PBE gives CaGeS2 (R-3m) an electron effective mass of 0.29 m₀.
r²SCAN gives MgO2Zn (Cm) (uniaxial strain ε = +1.2% along [010]) an electron effective mass of 0.30 m₀.
PBEsol gives C6Si5Sn (P3m1) an electron effective mass of 0.44 m₀.
PBEsol predicts that H4N2SeZn (P21) (constrained to the ZnN2H4Te lattice) has an electron effective mass of 0.38 m₀.
PBE predicts that MgGa2S2Se2 (C2) (+0.75% biaxial strain in the (001) plane) has an electron effective mass of 0.21 m₀.
GLLB-SC predicts that GeMgO6Ti2 (R3) (ε_biax = +3% in the (11-20) plane) (remark: doubtful) has an electron effective mass of 2.21 m₀.
PBE gives AlN2Sc (Cm) an electron effective mass of 1.18 m₀.
In the lab, CsI (Pm-3m) shows an electron mass of 0.96 m_e (CsCl type, polaron mass). SCAN gives CsCl-type CsI (Pm-3m) an electron effective mass of 0.30 m₀.
PBE gives AlLaP2 (P3m1) an electron effective mass of 0.19 m₀.
r²SCAN+D3(BJ) gives TiBr4 (C2/c) an electron effective mass of 4.26 m₀.
PBE predicts that potassium aluminum molybdate (P-3m1) (ε_biax = +1.2% in the (0001) plane) (remark: doubtful) has an electron effective mass of 3.95 m₀.
PBE+D3(BJ) predicts that MoSe8W3 (Pmm2) (+4.5% biaxial strain parallel to (010), zero out-of-plane strain) has an electron effective mass of 0.56 m₀.
mBJ predicts that Hf2O6PbSr (Pmm2) (remark: doubtful) has an electron effective mass of 0.95 m₀.
r²SCAN gives Bi2NiO6Pb (R3) an electron effective mass of 1.12 m₀.
PBEsol gives GeSi5N8 (I-4) (+4.5% biaxial strain in the (100) plane) an electron effective mass of 0.58 m₀.
PBE gives AlInN4Sc2 (P-4m2) (uniaxial strain ε = -0.75% along [100]) an electron effective mass of 0.31 m₀.